At the DFT-PBEsol level, HfCuGa (P-62m) shows a ΔEf of -0.43 eV atom⁻¹.
At the r2SCAN+D3(BJ) level, La6Sn3O2 (I4/mmm) shows a ΔEf of -1.72 eV atom⁻¹.
At the AM05 level, Ga4Ge2SSe (I-4, tetragonal) shows a ΔEf of -0.27 eV atom⁻¹.
At the hybrid DFT (HSE06) level, Y4Ag4SeS3Te4 (Pm) shows a ΔEf of -1.36 eV atom⁻¹.
According to MACE-MPA-0 (machine-learned potential), Cd3MgPd18Ta2 (I4mm, tetragonal) has a ΔEf of -0.41 eV atom⁻¹.
According to SCAN, zircon-type O4ScV (remark: doubtful: it includes the strain energy of another functional's geometry) has a ΔEf of -3.21 eV atom⁻¹.
At the DFT (LDA) level, Al2Ba2Zn (Immm, orthorhombic) (remark: doubtful: it includes the strain energy of another functional's geometry) shows a ΔEf of -0.18 eV atom⁻¹.
At the MS2 level, OSb2Sr4 (I4mm, tetragonal) (remark: doubtful: it includes the strain energy of another functional's geometry) shows a ΔEf of -1.65 eV atom⁻¹.